rev-vdW-DF2 on r2SCAN+rVV10 geometries predicts that the reaction Ge-Ge + CH3OH → Ge-OCH3 + H-Ge of one molecule with one Ge-Ge bond in GeSe in non-crystalline form (mean of representative bonds, n = 3) (remark: the same calculation in r2SCAN+rVV10 missed its lab check on reaction energies; a learned potential made the glass; many such bonds gave no path; at some sites the attacked bond doesn't fully break; at some sites it includes a lasting rearrangement of the glass) has an E(product) − E(empty glass) − E(free molecule) of 1.28 eV.

PBEsol ΔSCF on r2SCAN geometries gives the Ge_Zr-Al_Zr associate in monoclinic ZrO2 (charge -1, atom: Al with 6 O at 1.88 to 2.23 Å, part of the defect) (remark: such values missed their lab check, which had only other elements) a ΔEB(Al 2p) relative to Al_Zr (q = -1) of -0.26 eV.

RPBE//rev-vdW-DF2 gives the reaction Rh(C2H4)2(acac)* → Rh(C2H4)(acac)* + C2H4* on Rh(211) precovered with 5.6 CH3 per nm² (1.78 nm² cell, acac: acetylacetonate) (remark: DFT didn't follow the whole path) an energy of the activated complex relative to the reactant in the gas phase of 3.29 eV.

r2SCAN+rVV10 gives a free-standing (111) film of 3 cation layers cut from monoclinic (P21/c) HfO2 (with 4 × (O replaced by 2 F) on each face per 49 Å² cell) (remark: not checked against measurements) an average bond length of μ3-F in the interior of the film of 2.25 Å and a film-interior average Bader charge of fluorine bonded to 3 cations of -0.79 e.